## symmetric Σ7 (321)[-111] tilt grain boundary in RuAl (CsCl structure) decorated with Cl on Al sites, 3.0 solute atoms per nm²
r²SCAN results
remark: the solute changed the boundary's structure
closest Cl-Ru approach: 2.34 angstrom
closest Cl-Al approach: 2.62 angstrom
net Bader charge of the Cl solute atom: -0.66 e
increase in normal expansion over the pure, solute-free grain boundary: 0.10 angstrom